Boltzmann equation in PET-MAD, on a structure that the potential relaxed and DFT didn't predicts that orthorhombic Co1 O4 Rh1 Zn1 (Imma, no. 74) (temperature: 300) has a mean lattice thermal conductivity at 300 K by the Boltzmann equation in a learned potential of 43.59 W/(m K), a lattice thermal conductivity in its best direction at 300 K by the Boltzmann equation in a learned potential of 45.92 W/(m K), a lattice thermal conductivity in its worst direction at 300 K by the Boltzmann equation in a learned potential of 41.95 W/(m K), a ratio of the best direction's lattice thermal conductivity to the worst's at 300 K by the Boltzmann equation in a learned potential of 1.09, a mean lattice thermal conductivity with one isotope of each element at 300 K by the Boltzmann equation in a learned potential of 44.93 W/(m K) and a mean width of the phonons, as a share of their frequency, at 300 K by the Boltzmann equation in a learned potential of 0.4 %. Boltzmann equation in PET-MAD, on a structure that the potential relaxed and DFT didn't gives triclinic Br1 I3 O1 Sr3 (P-1, no. 2) (temperature: 300) a mean lattice thermal conductivity at 300 K by the Boltzmann equation in a learned potential of 0.33 W/(m K), a lattice thermal conductivity in its best direction at 300 K by the Boltzmann equation in a learned potential of 0.37 W/(m K), a lattice thermal conductivity in its worst direction at 300 K by the Boltzmann equation in a learned potential of 0.30 W/(m K), a ratio of the best direction's lattice thermal conductivity to the worst's at 300 K by the Boltzmann equation in a learned potential of 1.23, a mean lattice thermal conductivity with one isotope of each element at 300 K by the Boltzmann equation in a learned potential of 0.33 W/(m K) and a mean width of the phonons, as a share of their frequency, at 300 K by the Boltzmann equation in a learned potential of 7.6 %. Boltzmann equation in PET-MAD, on a structure that the potential relaxed and DFT didn't predicts that rhombohedral zirconium nitride iodide (ZrNI) (R-3m, no. 166) (temperature: 300) has a mean lattice thermal conductivity at 300 K by the Boltzmann equation in a learned potential of 12.31 W/(m K), a mean lattice thermal conductivity with one isotope of each element at 300 K by the Boltzmann equation in a learned potential of 12.38 W/(m K), a mean width of the phonons, as a share of their frequency, at 300 K by the Boltzmann equation in a learned potential of 1.4 %, a share of the lattice thermal conductivity that is tunnelling between modes at 300 K by the Boltzmann equation in a learned potential of 1 %, a share of the heat-carrying phonons' scattering that is by four-phonon collisions at 300 K by the Boltzmann equation in a learned potential of 6 % and a free path beyond which half of the heat is carried at 300 K by the Boltzmann equation in a learned potential of 86.7 nm. Boltzmann equation in PET-MAD, on a structure that the potential relaxed and DFT didn't gives orthorhombic tantalum oxide nitride (TaON) (Pca21, no. 29) (temperature: 300) a mean lattice thermal conductivity at 300 K by the Boltzmann equation in a learned potential of 9.54 W/(m K), a lattice thermal conductivity in its best direction at 300 K by the Boltzmann equation in a learned potential of 11.96 W/(m K), a lattice thermal conductivity in its worst direction at 300 K by the Boltzmann equation in a learned potential of 7.63 W/(m K), a ratio of the best direction's lattice thermal conductivity to the worst's at 300 K by the Boltzmann equation in a learned potential of 1.57, a mean lattice thermal conductivity with one isotope of each element at 300 K by the Boltzmann equation in a learned potential of 9.55 W/(m K) and a mean width of the phonons, as a share of their frequency, at 300 K by the Boltzmann equation in a learned potential of 1.9 %. Boltzmann equation in PET-MAD (on a structure that the potential relaxed and DFT didn't) gives tetragonal O3 Te1 Th2 (P4/nmm, no. 129) (temperature: 300) a mean lattice thermal conductivity at 300 K by the Boltzmann equation in a learned potential of 6.00 W/(m K), a lattice thermal conductivity in its best direction at 300 K by the Boltzmann equation in a learned potential of 8.50 W/(m K), a lattice thermal conductivity in its worst direction at 300 K by the Boltzmann equation in a learned potential of 1.10 W/(m K), a ratio of the best direction's lattice thermal conductivity to the worst's at 300 K by the Boltzmann equation in a learned potential of 7.48, a mean lattice thermal conductivity with one isotope of each element at 300 K by the Boltzmann equation in a learned potential of 6.10 W/(m K) and a mean width of the phonons, as a share of their frequency, at 300 K by the Boltzmann equation in a learned potential of 1.8 %. Boltzmann equation in PET-MAD, on a structure that the potential relaxed and DFT didn't gives rhombohedral Ag1 Al1 C2 O6 (R-3, no. 148) (temperature: 300) a mean lattice thermal conductivity at 300 K by the Boltzmann equation in a learned potential of 4.66 W/(m K), a lattice thermal conductivity in its best direction at 300 K by the Boltzmann equation in a learned potential of 5.89 W/(m K), a lattice thermal conductivity in its worst direction at 300 K by the Boltzmann equation in a learned potential of 2.20 W/(m K), a ratio of the best direction's lattice thermal conductivity to the worst's at 300 K by the Boltzmann equation in a learned potential of 2.68, a mean lattice thermal conductivity with one isotope of each element at 300 K by the Boltzmann equation in a learned potential of 4.69 W/(m K) and a mean width of the phonons, as a share of their frequency, at 300 K by the Boltzmann equation in a learned potential of 1.8 %. Boltzmann equation in PET-MAD, on a structure that the potential relaxed and DFT didn't gives RbNa2TaO4 (P3121) (temperature: 300) a mean lattice thermal conductivity at 300 K by the Boltzmann equation in a learned potential of 1.37 W/(m K), a lattice thermal conductivity in its best direction at 300 K by the Boltzmann equation in a learned potential of 1.41 W/(m K), a lattice thermal conductivity in its worst direction at 300 K by the Boltzmann equation in a learned potential of 1.29 W/(m K), a ratio of the best direction's lattice thermal conductivity to the worst's at 300 K by the Boltzmann equation in a learned potential of 1.09, a mean lattice thermal conductivity with one isotope of each element at 300 K by the Boltzmann equation in a learned potential of 1.38 W/(m K) and a mean width of the phonons, as a share of their frequency, at 300 K by the Boltzmann equation in a learned potential of 3.8 %. Boltzmann equation in PET-MAD, on a structure that the potential relaxed and DFT didn't gives rhombohedral sodium yttrium oxide (NaYO2) (R-3m, no. 166) (temperature: 300, grain: 20) a mean lattice thermal conductivity at 300 K by the Boltzmann equation in a learned potential of 6.93 W/(m K), a lattice thermal conductivity in its best direction at 300 K by the Boltzmann equation in a learned potential of 8.82 W/(m K), a lattice thermal conductivity in its worst direction at 300 K by the Boltzmann equation in a learned potential of 3.17 W/(m K), a ratio of the best direction's lattice thermal conductivity to the worst's at 300 K by the Boltzmann equation in a learned potential of 2.78, a mean lattice thermal conductivity with one isotope of each element at 300 K by the Boltzmann equation in a learned potential of 6.94 W/(m K) and a mean width of the phonons, as a share of their frequency, at 300 K by the Boltzmann equation in a learned potential of 2.7 %. Boltzmann equation in PET-MAD, on a structure that the potential relaxed and DFT didn't gives cubic Cd1 Rb1 Sb1 (P213, no. 198) (temperature: 300) a mean lattice thermal conductivity at 300 K by the Boltzmann equation in a learned potential of 0.50 W/(m K), a lattice thermal conductivity in its best direction at 300 K by the Boltzmann equation in a learned potential of 0.50 W/(m K), a lattice thermal conductivity in its worst direction at 300 K by the Boltzmann equation in a learned potential of 0.50 W/(m K), a ratio of the best direction's lattice thermal conductivity to the worst's at 300 K by the Boltzmann equation in a learned potential of 1.00, a mean lattice thermal conductivity with one isotope of each element at 300 K by the Boltzmann equation in a learned potential of 0.50 W/(m K) and a mean width of the phonons, as a share of their frequency, at 300 K by the Boltzmann equation in a learned potential of 3.6 %. Boltzmann equation in PET-OMat, on a structure that the potential relaxed and DFT didn't gives orthorhombic Ag3 Cs1 Dy2 S5 (Cmcm, no. 63) (temperature: 300) a mean lattice thermal conductivity at 300 K by the Boltzmann equation in a learned potential of 0.93 W/(m K), a lattice thermal conductivity in its best direction at 300 K by the Boltzmann equation in a learned potential of 1.23 W/(m K), a lattice thermal conductivity in its worst direction at 300 K by the Boltzmann equation in a learned potential of 0.69 W/(m K), a ratio of the best direction's lattice thermal conductivity to the worst's at 300 K by the Boltzmann equation in a learned potential of 1.78, a mean lattice thermal conductivity with one isotope of each element at 300 K by the Boltzmann equation in a learned potential of 0.93 W/(m K) and a mean width of the phonons, as a share of their frequency, at 300 K by the Boltzmann equation in a learned potential of 6.3 %. Boltzmann equation in PET-MAD, on a structure that the potential relaxed and DFT didn't predicts that PbTeS3 (P213) (temperature: 300) has a mean lattice thermal conductivity at 300 K by the Boltzmann equation in a learned potential of 0.53 W/(m K), a lattice thermal conductivity in its best direction at 300 K by the Boltzmann equation in a learned potential of 0.53 W/(m K), a lattice thermal conductivity in its worst direction at 300 K by the Boltzmann equation in a learned potential of 0.53 W/(m K), a ratio of the best direction's lattice thermal conductivity to the worst's at 300 K by the Boltzmann equation in a learned potential of 1.00, a mean lattice thermal conductivity with one isotope of each element at 300 K by the Boltzmann equation in a learned potential of 0.54 W/(m K) and a mean width of the phonons, as a share of their frequency, at 300 K by the Boltzmann equation in a learned potential of 4.4 %. Boltzmann equation in PET-MAD, on a structure that the potential relaxed and DFT didn't predicts that orthorhombic Ag1 Cd1 Rb1 Te2 (Pnma, no. 62) (temperature: 300) has a mean lattice thermal conductivity at 300 K by the Boltzmann equation in a learned potential of 0.43 W/(m K), a lattice thermal conductivity in its best direction at 300 K by the Boltzmann equation in a learned potential of 0.50 W/(m K), a lattice thermal conductivity in its worst direction at 300 K by the Boltzmann equation in a learned potential of 0.38 W/(m K), a ratio of the best direction's lattice thermal conductivity to the worst's at 300 K by the Boltzmann equation in a learned potential of 1.30, a mean lattice thermal conductivity with one isotope of each element at 300 K by the Boltzmann equation in a learned potential of 0.43 W/(m K) and a mean width of the phonons, as a share of their frequency, at 300 K by the Boltzmann equation in a learned potential of 6.8 %. Boltzmann equation in PET-MAD, on a structure that the potential relaxed and DFT didn't predicts that hexagonal N2 Na1 Re1 (P63/mmc, no. 194) (temperature: 300) has a mean lattice thermal conductivity at 300 K by the Boltzmann equation in a learned potential of 73.17 W/(m K), a lattice thermal conductivity in its best direction at 300 K by the Boltzmann equation in a learned potential of 104.22 W/(m K), a lattice thermal conductivity in its worst direction at 300 K by the Boltzmann equation in a learned potential of 11.05 W/(m K), a ratio of the best direction's lattice thermal conductivity to the worst's at 300 K by the Boltzmann equation in a learned potential of 9.43, a mean lattice thermal conductivity with one isotope of each element at 300 K by the Boltzmann equation in a learned potential of 75.84 W/(m K) and a mean width of the phonons, as a share of their frequency, at 300 K by the Boltzmann equation in a learned potential of 0.6 %. Boltzmann equation in PET-OMAD, on a structure that the potential relaxed and DFT didn't predicts that orthorhombic Mg2 O4 Pt1 (Cmmm, no. 65) (temperature: 300) has a mean lattice thermal conductivity at 300 K by the Boltzmann equation in a learned potential of 22.63 W/(m K), a lattice thermal conductivity in its best direction at 300 K by the Boltzmann equation in a learned potential of 43.09 W/(m K), a lattice thermal conductivity in its worst direction at 300 K by the Boltzmann equation in a learned potential of 11.85 W/(m K), a ratio of the best direction's lattice thermal conductivity to the worst's at 300 K by the Boltzmann equation in a learned potential of 3.64, a mean lattice thermal conductivity with one isotope of each element at 300 K by the Boltzmann equation in a learned potential of 23.15 W/(m K) and a mean width of the phonons, as a share of their frequency, at 300 K by the Boltzmann equation in a learned potential of 1.5 %. Boltzmann equation in PET-MAD, on a structure that the potential relaxed and DFT didn't gives orthorhombic As1 Rh1 S1 (Pmn21, no. 31) (temperature: 300) a mean lattice thermal conductivity at 300 K by the Boltzmann equation in a learned potential of 36.19 W/(m K), a lattice thermal conductivity in its best direction at 300 K by the Boltzmann equation in a learned potential of 42.02 W/(m K), a lattice thermal conductivity in its worst direction at 300 K by the Boltzmann equation in a learned potential of 28.46 W/(m K), a ratio of the best direction's lattice thermal conductivity to the worst's at 300 K by the Boltzmann equation in a learned potential of 1.48, a mean lattice thermal conductivity with one isotope of each element at 300 K by the Boltzmann equation in a learned potential of 36.32 W/(m K) and a mean width of the phonons, as a share of their frequency, at 300 K by the Boltzmann equation in a learned potential of 0.3 %. Boltzmann equation in PET-MAD, on a structure that the potential relaxed and DFT didn't predicts that Na2TlScO4 (P2/c) (temperature: 300) has a mean lattice thermal conductivity at 300 K by the Boltzmann equation in a learned potential of 3.12 W/(m K), a lattice thermal conductivity in its best direction at 300 K by the Boltzmann equation in a learned potential of 3.83 W/(m K), a lattice thermal conductivity in its worst direction at 300 K by the Boltzmann equation in a learned potential of 2.26 W/(m K), a ratio of the best direction's lattice thermal conductivity to the worst's at 300 K by the Boltzmann equation in a learned potential of 1.70, a mean lattice thermal conductivity with one isotope of each element at 300 K by the Boltzmann equation in a learned potential of 3.12 W/(m K) and a mean width of the phonons, as a share of their frequency, at 300 K by the Boltzmann equation in a learned potential of 3.2 %. Boltzmann equation in PET-MAD (on a structure that the potential relaxed and DFT didn't) gives orthorhombic Pd1 S1 Te1 (Pca21, no. 29) (temperature: 300) a mean lattice thermal conductivity at 300 K by the Boltzmann equation in a learned potential of 6.30 W/(m K), a lattice thermal conductivity in its best direction at 300 K by the Boltzmann equation in a learned potential of 10.60 W/(m K), a lattice thermal conductivity in its worst direction at 300 K by the Boltzmann equation in a learned potential of 0.90 W/(m K), a ratio of the best direction's lattice thermal conductivity to the worst's at 300 K by the Boltzmann equation in a learned potential of 11.87, a mean lattice thermal conductivity with one isotope of each element at 300 K by the Boltzmann equation in a learned potential of 6.40 W/(m K) and a mean width of the phonons, as a share of their frequency, at 300 K by the Boltzmann equation in a learned potential of 1.0 %. Boltzmann equation in PET-MAD (on a structure that the potential relaxed and DFT didn't) gives SrBi2Te4 (R-3m) (temperature: 300) a mean lattice thermal conductivity at 300 K by the Boltzmann equation in a learned potential of 1.70 W/(m K), a lattice thermal conductivity in its best direction at 300 K by the Boltzmann equation in a learned potential of 2.20 W/(m K), a lattice thermal conductivity in its worst direction at 300 K by the Boltzmann equation in a learned potential of 0.60 W/(m K), a ratio of the best direction's lattice thermal conductivity to the worst's at 300 K by the Boltzmann equation in a learned potential of 3.60, a mean lattice thermal conductivity with one isotope of each element at 300 K by the Boltzmann equation in a learned potential of 1.70 W/(m K) and a mean width of the phonons, as a share of their frequency, at 300 K by the Boltzmann equation in a learned potential of 2.3 %. Boltzmann equation in PET-OMat, on a structure that the potential relaxed and DFT didn't gives rhombohedral Os2 Sb2 Ta1 V1 (R3m, no. 160) (temperature: 300) a mean lattice thermal conductivity at 300 K by the Boltzmann equation in a learned potential of 7.42 W/(m K), a mean lattice thermal conductivity with one isotope of each element at 300 K by the Boltzmann equation in a learned potential of 7.45 W/(m K), a mean width of the phonons, as a share of their frequency, at 300 K by the Boltzmann equation in a learned potential of 0.8 %, a share of the lattice thermal conductivity that is tunnelling between modes at 300 K by the Boltzmann equation in a learned potential of 2 %, a share of the heat-carrying phonons' scattering that is by four-phonon collisions at 300 K by the Boltzmann equation in a learned potential of 8 % and a free path beyond which half of the heat is carried at 300 K by the Boltzmann equation in a learned potential of 46.9 nm. Boltzmann equation in PET-MAD, on a structure that the potential relaxed and DFT didn't predicts that tetragonal lanthanum oxyselenide (La2O2Se) (I4/mmm, no. 139) (temperature: 300) has a mean lattice thermal conductivity at 300 K by the Boltzmann equation in a learned potential of 8.81 W/(m K), a lattice thermal conductivity in its best direction at 300 K by the Boltzmann equation in a learned potential of 11.46 W/(m K), a lattice thermal conductivity in its worst direction at 300 K by the Boltzmann equation in a learned potential of 3.52 W/(m K), a ratio of the best direction's lattice thermal conductivity to the worst's at 300 K by the Boltzmann equation in a learned potential of 3.26, a mean lattice thermal conductivity with one isotope of each element at 300 K by the Boltzmann equation in a learned potential of 8.93 W/(m K) and a mean width of the phonons, as a share of their frequency, at 300 K by the Boltzmann equation in a learned potential of 1.5 %. Boltzmann equation in PET-MAD, on a structure that the potential relaxed and DFT didn't gives KBeB3N4 (P-6m2) (temperature: 300) a mean lattice thermal conductivity at 300 K by the Boltzmann equation in a learned potential of 18.14 W/(m K), a lattice thermal conductivity in its best direction at 300 K by the Boltzmann equation in a learned potential of 26.16 W/(m K), a lattice thermal conductivity in its worst direction at 300 K by the Boltzmann equation in a learned potential of 2.10 W/(m K), a ratio of the best direction's lattice thermal conductivity to the worst's at 300 K by the Boltzmann equation in a learned potential of 12.43, a mean lattice thermal conductivity with one isotope of each element at 300 K by the Boltzmann equation in a learned potential of 19.94 W/(m K) and a mean width of the phonons, as a share of their frequency, at 300 K by the Boltzmann equation in a learned potential of 5.6 %. Boltzmann equation in PET-MAD, on a structure that the potential relaxed and DFT didn't predicts that rhombohedral As1 Rb3 Se4 (R3c, no. 161) (temperature: 300) has a mean lattice thermal conductivity at 300 K by the Boltzmann equation in a learned potential of 0.30 W/(m K), a lattice thermal conductivity in its best direction at 300 K by the Boltzmann equation in a learned potential of 0.31 W/(m K), a lattice thermal conductivity in its worst direction at 300 K by the Boltzmann equation in a learned potential of 0.27 W/(m K), a ratio of the best direction's lattice thermal conductivity to the worst's at 300 K by the Boltzmann equation in a learned potential of 1.16, a mean lattice thermal conductivity with one isotope of each element at 300 K by the Boltzmann equation in a learned potential of 0.30 W/(m K) and a mean width of the phonons, as a share of their frequency, at 300 K by the Boltzmann equation in a learned potential of 6.3 %. Boltzmann equation in PET-MAD, on a structure that the potential relaxed and DFT didn't predicts that rhombohedral Bi6 O12 Te1 (R-3, no. 148) (temperature: 300) has a mean lattice thermal conductivity at 300 K by the Boltzmann equation in a learned potential of 2.06 W/(m K), a lattice thermal conductivity in its best direction at 300 K by the Boltzmann equation in a learned potential of 3.07 W/(m K), a mean lattice thermal conductivity with one isotope of each element at 300 K by the Boltzmann equation in a learned potential of 2.06 W/(m K), a mean width of the phonons, as a share of their frequency, at 300 K by the Boltzmann equation in a learned potential of 3.7 %, a share of the lattice thermal conductivity that is tunnelling between modes at 300 K by the Boltzmann equation in a learned potential of 18 % and a share of the heat-carrying phonons' scattering that is by four-phonon collisions at 300 K by the Boltzmann equation in a learned potential of 9 %. Boltzmann equation in PET-MAD, on a structure that the potential relaxed and DFT didn't gives orthorhombic Au1 O2 Rb1 (Cmcm, no. 63) (temperature: 300) a mean lattice thermal conductivity at 300 K by the Boltzmann equation in a learned potential of 4.35 W/(m K), a lattice thermal conductivity in its best direction at 300 K by the Boltzmann equation in a learned potential of 10.70 W/(m K), a lattice thermal conductivity in its worst direction at 300 K by the Boltzmann equation in a learned potential of 0.80 W/(m K), a ratio of the best direction's lattice thermal conductivity to the worst's at 300 K by the Boltzmann equation in a learned potential of 13.36, a mean lattice thermal conductivity with one isotope of each element at 300 K by the Boltzmann equation in a learned potential of 4.37 W/(m K) and a mean width of the phonons, as a share of their frequency, at 300 K by the Boltzmann equation in a learned potential of 3.0 %.